{"formula": "rhombohedral K2Sn2O3", "sg": "R-3m", "xc": "BSE on r2SCAN", "linear dichroism in O K-edge XAS [Mb]": 1.72, "Bethe-Salpeter exciton binding energy Eb of the first O 1s absorption peak [eV]": 0.1}
{"formula": "GaAlN2", "sg": "#26", "xc": "the Wannier-Mott model (on r2SCAN's masses and permittivity)", "remark": "by the Wannier-Mott model", "theoretical exciton binding energy Eb accounted for in the optical band gap [eV]": 0.11}
{"formula": "Gd6WO12", "sg": "R-3", "xc": "DFT (r2SCAN)", "remark": "without scattering by spins", "aa component of the lattice thermal conductivity tensor at 300 K (BTE with r2SCAN force constants) [W/m-K]": 3.65, "lattice thermal cond. κ_latt ∥ b (T = 300 K, r2SCAN, Boltzmann eq.) [W/m-K]": 3.65, "c-axis κ_lat at 300 K from first-principles Boltzmann transport (r²SCAN) [W/m-K]": 4.69, "r2SCAN-BTE orientationally averaged lattice thermal conductivity at 300 K in the isotopically pure limit [W/m-K]": 4.01, "highest principal lattice thermal conductivity (LTC) at 300 K from an r2SCAN phonon BTE calculation [W/m-K]": 4.69}
{"formula": "Mg3Au2Hg", "sg": "#123", "xc": "DFT (r2SCAN)", "mass per unit volume [g/cc]": 10.06, "decomposition energy (negative if stable) [meV atom⁻¹]": -2, "crystal binding energy relative to isolated atoms [eV/atom]": 2.56, "D(EF) [per eV per atom]": 0.27}